Computed values

Crystal & Space group & Case & Functional & Remark & Result \\
\hline
rhombohedral Mg$_{3}$SeO$_{6}$ & R-3 & - & DFT-PBEsol & - & static relative permittivity 9.1 \\
trigonal CrPCl & P3m1 & - & rev-vdW-DF2 & - & maximum spin magnetic moment on a single atom 2.346 μB \\
rhombohedral LiBiO$_{3}$(11-20) slab & R-3c & 5.4 Å film & SevenNet-0 (machine-learned potential) & - & surface energy 0.86 J/m2 \\
rhombohedral ordered Mg$_{0.5}$Hg$_{0.5}$Te(11-20) slab & R3m & 4.6 Å film & DFT-PBEsol & - & VBM depth below vacuum 5.46 eV \\
tetragonal In$_{4}$GaAs$_{2}$Bi$_{3}$(100) slab & I-4m2 & 4.6 Å film & SevenNet-0 (machine-learned potential) & - & surface energy 0.27 J/m2 \\
trigonal SrBiSbO$_{6}$ & P312 & - & WC & - & θ$_{D}$ from the mean sound velocity 338.1 K \\
CdZnTe2 & Cm & (010) surface, 6.6 Å film & DFT-r2SCAN & - & calculated bandgap 2.00 eV \\
orthorhombic ordered Sn$_{0.5}$Si$_{0.5}$O$_{2}$ & C222$_{1}$ & - & SevenNet-0 (machine-learned potential) & - & average volume per atom 17.8 A^3/atom \\
monoclinic HfS$_{3}$ & P2$_{1}$/m & 2D slab, 1 layer & r²SCAN+D3(BJ) & - & cleaving energy 0.37 J/m2 \\
orthorhombic Ta$_{2}$O$_{5}$ & Cmmm & Ge dopant on a Ta site (Ge$_\text{Ta}$), under +0.8% of biaxial strain in the (001) plane, 1 in 12 & DFT-r2SCAN & - & substitution energy 7.23 eV \\
zinc-blende CdTe(110) slab & - & 11.7 Å film & DFT (LDA) & doubtful: it includes the strain energy of another functional's geometry & surface energy 0.34 J/m2 \\
HfVO4 & Pmn21 & neutral O vacancy (next to 1 V), 24-atom cell, from the pure elements & DFT-r2SCAN & doubtful: a label or description may not fit the structure that was computed & formation energy 4.25 eV \\